First-principles data

Within LDA, BaPbS2O6 (P21/m) (remark: doubtful: it includes the strain energy of another functional's geometry) is found to have a mixing energy relative to PbSO3 and BaSO3 in the Pnma structure of -1.454 meV per atom.
A tin dopant on an indium site (Sn_In) (next to 1 P and 3 Sb) in In2PSb (R3m) (25% Sn substitution) was studied in WC, where its average DOS within approximately ±0.4 eV of the Fermi level equals 0.327 states/eV per atom.